{"formula": "amorphous HfO2 with 6.7 OH per nm²", "case": "surface Hf atom (bonded to 6 O, and to Cl of the adsorbate; 3.1 Å below the adsorbate-free surface's top heavy atom) beside the adsorbed product of the step O-H* + O-HfCl3* → (O)2HfCl2* + HCl (earlier: HfCl4 binds at O-H and loses Cl as HCl), coverage 0.84 per nm²", "xc": "HSE06 ΔSCF on r²SCAN+rVV10 geometries", "remark": "its lab check passed, but had no case like this; one small patch, and a learned potential made the glass; its calibration, in a metal, may not carry over; the product may have lower forms; less sure for a transition metal in a compound", "core-level Hf 4f7/2 binding energy (from the vacuum level of the adsorbate-free surface, calibrated to one measured line) [eV]": 20.94}